Computed values

1. MgBe2P2 in P-3m1: PET-OMAD-S (machine-learned potential) elastic constant C44 57.91 GPa, Poisson's ratio (Hill average) 0.192, longitudinal speed of sound in a polycrystal 8.629 km/s, transverse speed of sound in a polycrystal 5.327 km/s, elastic Debye temperature 724.2 K
2. AgCuLa$_2$ in Fm$\bar{3}$m: GGA-PBEsol elastic constant C44 21.49 GPa, Poisson's ratio (Hill average) 0.379, longitudinal speed of sound in a polycrystal 3.280 km/s, transverse speed of sound in a polycrystal 1.446 km/s, elastic Debye temperature 165.3 K
3. ordered RuGe$_{0.5}$Si$_{0.5}$ in Fm$\bar{3}$m: GGA-PBEsol elastic constant C44 71.28 GPa, Poisson's ratio (Hill average) 0.325, longitudinal speed of sound in a polycrystal 6.365 km/s, transverse speed of sound in a polycrystal 3.240 km/s, elastic Debye temperature 460.5 K
4. NTaZr in P4/nmm: PET-OMAD-S (machine-learned potential) elastic constant C44 55.48 GPa, Poisson's ratio (Hill average) 0.307, longitudinal speed of sound in a polycrystal 4.816 km/s, transverse speed of sound in a polycrystal 2.542 km/s, elastic Debye temperature 346.6 K
5. ZnHg3SeTe3 in R3m: Stillinger-Weber (force field) elastic constant C44 15.66 GPa, Poisson's ratio (Hill average) 0.343, longitudinal speed of sound in a polycrystal 3.018 km/s, transverse speed of sound in a polycrystal 1.477 km/s, elastic Debye temperature 157.5 K
6. HfRuTi$_4$ in P4/mmm: PET-MAD-S 1.6 (machine-learned potential) elastic constant C44 72.69 GPa, Poisson's ratio (Hill average) 0.279, longitudinal speed of sound in a polycrystal 4.812 km/s, transverse speed of sound in a polycrystal 2.665 km/s, elastic Debye temperature 341.9 K
7. Ba$_2$S$_2$Se$_2$Ti in I4/mmm: PET-OMat-S (machine-learned potential) elastic constant C44 16.92 GPa, Poisson's ratio (Hill average) 0.288, longitudinal speed of sound in a polycrystal 4.220 km/s, transverse speed of sound in a polycrystal 2.303 km/s, elastic Debye temperature 253.8 K
8. CuNTi$_3$ in P6$_3$/mmc: PET-OMat-S (machine-learned potential) elastic constant C44 22.37 GPa, Poisson's ratio (Hill average) 0.351, longitudinal speed of sound in a polycrystal 6.233 km/s, transverse speed of sound in a polycrystal 2.984 km/s, elastic Debye temperature 419.6 K